Simulation summary

HSE06 gives the La_Hf–Hᵢ center in baddeleyite-type HfO₂ (charge -1, spin 1/2, about C1 symmetry, nucleus: Hf with 7 O at 2.04 to 2.24 Å, 5.64 Å from the atom with the most spin) (remark: hardly checked against measurements for such a metal; this charge is never the stable one; the orbital term is left out, and may be large; the isotropic part lacks core polarization) a smallest-magnitude principal value of the ¹⁷⁷Hf hyperfine tensor of 13.2 MHz, a ¹⁷⁷Hf principal hyperfine coupling constant (middle by magnitude) of 14.1 MHz and a ¹⁷⁷Hf HFC principal value Aii (greatest in magnitude) of 14.5 MHz.